According to DFT (PBEsol), the band of the antisymmetric C-H stretch of CH3 bonded to N (the lower in wavenumber of 2 such; 7 modes per cell) at the reacting site before the step O-Mo(NMe2)3* → O-MoH(NMe2)2* + MeN=CH2 (earlier: Mo(NMe2)4 binds at O-H and loses NMe2 as HNMe2) on α-cristobalite SiO2(101) surface with 4.9 single silanol groups per nm² (simulation cell of 1.6 nm²) has a ⟨d⟩ of the stretching bonds of 1.109 Å.